DFT results

Q: What does r²SCAN+U+rVV10 give for FeCrCl4 (iron chromium chloride) [P21212]?
A: The density is 3.23 g/cm³ and the energy above competing phases is 22 meV/atom.

Q: What does r²SCAN+rVV10 give for Ag2LaAlS4 (silver lanthanum aluminum sulfide) [I-42m]?
A: The density is 4.99 g/cm³, the energy above competing phases is 59 meV/atom and the cohesive energy is 4.55 eV/atom.

Q: What does r²SCAN+rVV10 give for (AsCl3)(BrCl)(Cl2) [P-1]?
A: The density is 2.60 g/cm³ and the cohesive energy is 2.05 eV/atom.

Experiment gives Mn3Ga (tetragonal, I4/mmm) a density of 7.184 g/cm³ (300 K, from X-ray cell).
Task: estimate the r2SCAN meta-GGA result for D019 Mn3Ga [P63/mmc].
Answer: density 6.70 g/cm³, cohesive energy 3.28 eV/atom and states at Fermi level 0.59 per eV per atom

Task: estimate the r²SCAN+rVV10 result for Ba2GeAs2 [P21/c].
Answer: density 5.29 g/cm³, energy above competing phases -23 meV/atom and cohesive energy 4.04 eV/atom

Task: estimate the DFT (PBE) result for HfPH [P63/mmc].
Answer: density 9.16 g/cm³, energy above competing phases 11 meV/atom and cohesive energy 4.91 eV/atom

Q: What does r²SCAN+D4 give for YCI [C2/m]?
A: The density is 5.07 g/cm³, the energy above competing phases is -20 meV/atom and the states at Fermi level is 0.34 per eV per atom.

Q: What does r2SCAN meta-GGA give for NbSn12 intermetallic [Cmmm]?
A: The density is 7.03 g/cm³, the energy above competing phases is 122 meV/atom, the cohesive energy is 3.41 eV/atom and the states at Fermi level is 0.50 per eV per atom.